r²SCAN+rVV10, with faces that a learned potential relaxed and DFT didn't gives Gd3YO6 (R-3, no. 148) a 5 nm particle formation energy from slabs optimized with a machine learning potential rather than DFT of -3.623 eV atom⁻¹.
r²SCAN+U, with faces that a learned potential relaxed and DFT didn't predicts that Ca4Fe3CrO10 (P21/c, no. 14) has a 5 nm particle formation energy from slabs optimized with a machine learning potential rather than DFT of -2.399 eV atom⁻¹.
r²SCAN, with faces that a learned potential relaxed and DFT didn't gives Pb3CuGe5O14 (C2/c, no. 15) a 5 nm particle formation energy from slabs optimized with a machine learning potential rather than DFT of -1.506 eV atom⁻¹.
r²SCAN, with faces that a learned potential relaxed and DFT didn't gives orthorhombic LiCuVO4 a 5 nm particle formation energy from slabs optimized with a machine learning potential rather than DFT of -1.958 eV atom⁻¹.
r²SCAN, with faces that a learned potential relaxed and DFT didn't predicts that Ti15SiO32 (P1, no. 1) has a 5 nm particle formation energy from slabs optimized with a machine learning potential rather than DFT of -3.139 eV atom⁻¹.
r²SCAN+U, with faces that a learned potential relaxed and DFT didn't gives CuV2O6 (P-1) a 5 nm particle formation energy from slabs optimized with a machine learning potential rather than DFT of -1.915 eV atom⁻¹.
r²SCAN, with faces that a learned potential relaxed and DFT didn't gives tangeite CaCuVO4(OH) a 5 nm particle formation energy from slabs optimized with a machine learning potential rather than DFT of -2.126 eV atom⁻¹.
r²SCAN, with faces that a learned potential relaxed and DFT didn't predicts that ScTiSn (P4/nmm, no. 129) has a 5 nm particle formation energy from slabs optimized with a machine learning potential rather than DFT of -0.334 eV atom⁻¹.
r²SCAN, with faces that a learned potential relaxed and DFT didn't predicts that MgB2O4 (C2/c, no. 15) has a 5 nm particle formation energy from slabs optimized with a machine learning potential rather than DFT of -2.662 eV atom⁻¹.
r²SCAN, with faces that a learned potential relaxed and DFT didn't gives ZrB12 (Fm-3m) (face: (1 0 0)) a 5 nm particle formation energy from slabs optimized with a machine learning potential rather than DFT of -0.039 eV atom⁻¹.
r²SCAN, with faces that a learned potential relaxed and DFT didn't gives cubic ScB12 (face: (1 0 0)) a 5 nm particle formation energy from slabs optimized with a machine learning potential rather than DFT of -0.042 eV atom⁻¹.
r²SCAN+U, with faces that a learned potential relaxed and DFT didn't gives Cr2F5 (C2/c, no. 15) a 5 nm particle formation energy from slabs optimized with a machine learning potential rather than DFT of -2.805 eV atom⁻¹.
r²SCAN, with faces that a learned potential relaxed and DFT didn't predicts that L10 FePd (P4/mmm) (face: (0 0 1)) has a 5 nm particle formation energy from slabs optimized with a machine learning potential rather than DFT of 0.115 eV atom⁻¹.
r²SCAN+rVV10, with faces that a learned potential relaxed and DFT didn't predicts that Hf5Al3 (P63/mcm, no. 193) has a 5 nm particle formation energy from slabs optimized with a machine learning potential rather than DFT of -0.013 eV atom⁻¹.
r²SCAN+rVV10, with faces that a learned potential relaxed and DFT didn't gives Na2Cu(C3H2O3N3)4·6H2O (P-1) a 5 nm particle formation energy from slabs optimized with a machine learning potential rather than DFT of -0.840 eV atom⁻¹.
r²SCAN, with faces that a learned potential relaxed and DFT didn't gives ZnZrNb2O8 (P2/c) a 5 nm particle formation energy from slabs optimized with a machine learning potential rather than DFT of -2.814 eV atom⁻¹.
r²SCAN, with faces that a learned potential relaxed and DFT didn't gives Y2Co5B4 (Fmmm, no. 69) a 5 nm particle formation energy from slabs optimized with a machine learning potential rather than DFT of -0.233 eV atom⁻¹.
r²SCAN, with faces that a learned potential relaxed and DFT didn't gives Bi2Nb3S6 (P63/mcm) a 5 nm particle formation energy from slabs optimized with a machine learning potential rather than DFT of -0.889 eV atom⁻¹.
r²SCAN, with faces that a learned potential relaxed and DFT didn't predicts that Sc2O2Te (I4/mmm) (face: (0 0 1)) has a 5 nm particle formation energy from slabs optimized with a machine learning potential rather than DFT of -2.889 eV atom⁻¹.
r²SCAN, with faces that a learned potential relaxed and DFT didn't predicts that PrMoN2 (Pnma, no. 62) has a 5 nm particle formation energy from slabs optimized with a machine learning potential rather than DFT of -0.862 eV atom⁻¹.
r²SCAN+rVV10, with faces that a learned potential relaxed and DFT didn't predicts that SrGe(PO4)2 (C2/m, no. 12) has a 5 nm particle formation energy from slabs optimized with a machine learning potential rather than DFT of -2.509 eV atom⁻¹.
r²SCAN, with faces that a learned potential relaxed and DFT didn't gives Sc3AlO6 (R-3, no. 148) a 5 nm particle formation energy from slabs optimized with a machine learning potential rather than DFT of -3.570 eV atom⁻¹.
r²SCAN+U+rVV10, with faces that a learned potential relaxed and DFT didn't predicts that crednerite (CuMnO2) has a 5 nm particle formation energy from slabs optimized with a machine learning potential rather than DFT of -1.415 eV atom⁻¹.
r²SCAN+U+rVV10, with faces that a learned potential relaxed and DFT didn't gives Rb2V3O8 (P4bm) a 5 nm particle formation energy from slabs optimized with a machine learning potential rather than DFT of -2.352 eV atom⁻¹.